gaseous FeBr2(CO)4⁻, doublet, anion of: dibromotetracarbonyliron
functional: ωB97X-D3(BJ)
central atom–ligand distance d(Fe–Br): 2.795 Å
central atom–ligand distance d(Fe–C): 1.854 Å
bond angle ∠(Br–Fe–Br): 180 degrees
smallest angle between Fe–Br and Fe–C bonds at the same Fe atom: 89 degrees
θ_max(Br–Fe–C): 91 degrees
minimum C-Fe-C angle: 90 degrees

gaseous FeBr⁻, quintet, anion of: iron monobromide
functional: ωB97X-D3(BJ)
d(Fe–Br): 2.432 Å

gaseous FeBr2(CO), name: dibromo(carbonyl)iron
functional: ωB97X-D3(BJ)
central atom–ligand distance d(Fe–Br): 2.301 Å
d(Fe–C): 2.155 Å
bond angle ∠(Br–Fe–Br): 153 degrees
bond angle ∠(Br–Fe–C): 103 degrees